Crystal & Case & Functional & Remark & Base-10 logarithm of the per-site rate (s⁻¹, per free site) of barrier crossing from the gas at 1 Torr and 100 °C & Base-10 logarithm of the per-site rate (s⁻¹, per free site) of barrier crossing from the gas at 1 Torr and 200 °C & Base-10 logarithm of the per-site rate (s⁻¹, per free site) of barrier crossing from the gas at 1 Torr and 300 °C & Base-10 logarithm of the per-site rate (s⁻¹, per free site) of barrier crossing from the gas at 1 Torr and 400 °C & log10 of the rate constant in s⁻¹ from the adsorbed state at 100 °C & log10 of the rate constant in s⁻¹ from the adsorbed state at 200 °C \\
\hline
hydroxylated α-cristobalite SiO2(101) with 4.9 single silanols per nm² & reaction O-Ni(acac)* + H2S → O-Ni(SH)* + Hacac (co-reactant's ligand exchange; following O-H* + Ni(acac)2 → O-Ni(acac)* + Hacac; the grafted Ni is bonded to one O and one OH of the surface), 1.63 nm² cell & transition-state theory on ωB97M-V//r²SCAN+rVV10 & r2SCAN+rVV10 missed its lab check on barriers; the products lie above the transition state & 0.5 & 0.8 & 1.0 & 1.2 & 4.6 & 6.3 \\